Calculated properties

According to DFT-HSE06, Pt2CuAl (space group Pmmm) has a polycrystalline longitudinal sound velocity of 4.649 km s⁻¹, an aggregate shear-wave velocity V_S of 2.346 km s⁻¹ and a Debye temperature from elastic wave velocities of 326.8 K.
According to PBEsol+DMFT, Ru5Ir2Si2Ge2 (space group P3m1) has a largest persistent d-electron local moment in the paramagnet of 0.639 μB, an instantaneous d-shell moment (maximum over sites) of 1.659 μB and a quasiparticle mass enhancement of 1.328.
According to DFT-r2SCAN, RhNiCuIn2 (space group P3m1) (external pressure of 3 GPa) has a density of states within about 0.2 eV of the Fermi energy of 0.511 states/eV per atom.
At the DFT-r2SCAN level, Li2CaPH (space group Cmcm) (lattice parameters set to Li2SrPH values) shows an electron band mass of 1.08 m_0.
According to PBEsol+SOC, U (space group Cmcm) has a density of states within about 0.2 eV of the Fermi energy of 2.175 states/eV per atom, an avg. Fermi velocity v_F of 2.576 10⁵ m/s, a modulus of rigidity (Hill average) of 127.0 GPa, a polycrystalline Young's modulus (Hill) of 303.0 GPa, a Poisson's ratio (Voigt–Reuss–Hill average) of 0.193 and a polycrystalline longitudinal sound velocity of 4.035 km s⁻¹. Measurements on U (Cmcm) find a shear modulus of 83.4 GPa (polycrystal, 298 K, as cast), a Young's modulus of 207 GPa (298 K), a Poisson's ratio of 0.21 (isotropic) and a longitudinal speed of sound of 3370 m/s (293 K).
According to optB88-vdW, MoB4 (space group Immm) has an E_form of -0.1 eV atom⁻¹.
At the DFT (LDA) level, orthorhombic perovskite CdTiO3 (space group Pnma) (remark: doubtful: it includes the strain energy of another functional's geometry) shows an E_form of -2.5 eV atom⁻¹. As measured, CdTiO3 (phase not stated) has a formation enthalpy of -1231.8 kJ/mol (298 K).
According to SCAN, LaBiCu2O4 (space group P-3m1) (on the lattice of LaYCu2O4) has an orientationally averaged effective hole mass (harmonic average) of 2.051 m_0.
According to LAK, Pd3Cu3Au2 (space group Cmmm) (-1% biaxial strain in the (001) plane) has a calculated bandgap of 0.0 eV.
At the DFT-PBEsol level, CsRbMgFeH6 (space group P3m1) shows an elastic tensor component C33 of 111.3 GPa, an elastic tensor component C44 of 6.76 GPa, a Poisson's ratio (Voigt–Reuss–Hill average) of 0.251, a polycrystalline longitudinal sound velocity of 3.442 km s⁻¹, an aggregate shear-wave velocity V_S of 1.984 km s⁻¹ and a Debye temperature from elastic wave velocities of 263.9 K.
According to DFT-r2SCAN, HfZr2Ni4Ge4 (space group Immm) has a Debye temperature from elastic wave velocities of 436.2 K.
According to DFT-PBEsol, La4SbP2S (space group P2/m) has a mean atomic volume of 28 Å³/atom.
According to evGW0@PBEsol, PdTeO3 (space group P21/m) (-1% biaxial strain in the (001) plane) has an onset energy of strong light absorption (abs. coeff. 10/μm) of 2.791 eV, a R at 589 nm of 19.78 %, a real part of the complex refractive index at 589 nm of 2.601, a k (589 nm) of 0.037, a real part of the complex refractive index at 193 nm of 2.151 and a k (193 nm) of 1.262.
At the DFT-HSE06 level, Lu3BiO6 (space group R-3) shows a calculated smallest valence-to-conduction band gap at the same k-point of 3.826 eV.
According to DFT (LDA), CuCo2Al3 (space group I4/mmm) has a density of states within about 0.4 eV of the Fermi energy of 0.489 states/eV per atom.
At the DFT-HSE06 level, YLuAl2O6 (space group P-3m1) shows a mean atomic volume of 12 Å³/atom.